Simulation summary

At the DFT-r2SCAN level, BaPtSn$_{3}$ [I4mm] (in the BaPtGe$_{3}$ lattice) shows a ρλ product along [001] of 21.70 10⁻¹⁶ Ω m².